First-principles data

Calculations on an ordered monolayer of the carboxylic acid C12H22O2 (R-COOH → RCOO* + H*, R = undec-10-enyl, H* on a surface anion) on bare AlN(10-10) (2.59 molecules per nm², 2 per cell) with r2SCAN+rVV10 on rev-vdW-DF2 geometries (remark: not checked against measurements) yield a reaction energy per molecule (from the uncoated surface and the gas, negative if favourable) of -5.58 eV.